Calculated properties

As measured, LuAlO3 (Pnma) has a refractive index of 1.94 (single crystal, at 365 nm, Ce-activated). Within HSE06, on the structure from r2SCAN, of the electrons alone, at long wavelengths, LuAP (LuAlO3) (space group R3c, No. 161) is found to have a HSE06 refractive index of 1.924 and an optical birefringence from the HSE06 hybrid functional of 0.036.
Within HSE06, on the structure from r2SCAN+rVV10, of the electrons alone, at long wavelengths, Mg(BF4)F (space group C2/c, No. 15) is found to have a HSE06 refractive index of 1.344 and an optical birefringence from the HSE06 hybrid functional of 0.007.
BaHfF6 (space group R-3) was studied in HSE06, on the structure from r2SCAN, of the electrons alone, at long wavelengths, where its HSE06 refractive index equals 1.519 and its optical birefringence from the HSE06 hybrid functional equals 0.031.
Within HSE06, on the structure from r2SCAN, of the electrons alone, at long wavelengths, LiSbO2 (space group C2/c, No. 15) is found to have a HSE06 refractive index of 2.122 and an optical birefringence from the HSE06 hybrid functional of 0.300.
As measured, KMgF3 (Pm-3m) has a refractive index of 1.392 (at 589 nm). parascandolaite (potassium magnesium trifluoride) was studied in HSE06, on the structure from r2SCAN+rVV10, of the electrons alone, at long wavelengths, where its HSE06 refractive index equals 1.413 and its optical birefringence from the HSE06 hybrid functional equals 0.000.
In experiments on AlF3 (triclinic), the refractive index is 1.38 (at 589 nm). Within HSE06, on the structure from r2SCAN+rVV10, of the electrons alone, at long wavelengths, aluminium fluoride (AlF3) (space group P6/mmm, No. 191) is found to have a HSE06 refractive index of 1.328 and an optical birefringence from the HSE06 hybrid functional of 0.006.
Within HSE06, on the structure from r2SCAN+rVV10, of the electrons alone, at long wavelengths, potassium copper selenide (KCuSe) (space group P63/mmc, No. 194) is found to have a HSE06 refractive index of 2.291 and an optical birefringence from the HSE06 hybrid functional of 0.559.
potassium scandium sulfide (KScS2) (space group R-3m, No. 166) was studied in HSE06, on the structure from r2SCAN, of the electrons alone, at long wavelengths, where its HSE06 refractive index equals 2.188 and its optical birefringence from the HSE06 hybrid functional equals 0.303.
Within HSE06, on the structure from r2SCAN+rVV10, of the electrons alone, at long wavelengths, KSbTe2 (space group R-3m, No. 166) is found to have a HSE06 refractive index of 3.422 and an optical birefringence from the HSE06 hybrid functional of 1.411.
Within HSE06, on the structure from r2SCAN, of the electrons alone, at long wavelengths, cesium lutetium oxide (CsLuO2) (space group I-42d, No. 122) is found to have a HSE06 refractive index of 1.731 and an optical birefringence from the HSE06 hybrid functional of 0.026.
sodium beryllium hydride (NaBeH3) (space group Cmcm, No. 63) was studied in HSE06, on the structure from r2SCAN, of the electrons alone, at long wavelengths, where its HSE06 refractive index equals 1.485 and its optical birefringence from the HSE06 hybrid functional equals 0.070.
scandium tantalum sulfide (ScTaS4) (space group P2, No. 3) was studied in HSE06, on the structure from r2SCAN+rVV10, of the electrons alone, at long wavelengths, where its HSE06 refractive index equals 2.790 and its optical birefringence from the HSE06 hybrid functional equals 0.685.
lutetium indium fluoride (LuInF6) (space group R-3, No. 148) was studied in HSE06, on the structure from r2SCAN, of the electrons alone, at long wavelengths, where its HSE06 refractive index equals 1.408 and its optical birefringence from the HSE06 hybrid functional equals 0.006.
lithium radium fluoride (LiRaF3) (space group Pm-3m, No. 221) was studied in HSE06, on the structure from r2SCAN, of the electrons alone, at long wavelengths, where its HSE06 refractive index equals 1.578 and its optical birefringence from the HSE06 hybrid functional equals 0.000.
Within HSE06, on the structure from r2SCAN+rVV10, of the electrons alone, at long wavelengths, potassium sodium hexafluorosilicate (KNaSiF6) (space group F-43m, No. 216) is found to have a HSE06 refractive index of 1.335 and an optical birefringence from the HSE06 hybrid functional of 0.000.
As measured, BaWO4 (I41/a) has a refractive index of 1.84 (tetragonal, at 1064 nm). scheelite-type barium tungstate (space group I41/a, No. 88) was studied in HSE06, on the structure from r2SCAN, of the electrons alone, at long wavelengths, where its HSE06 refractive index equals 1.776 and its optical birefringence from the HSE06 hybrid functional equals 0.001.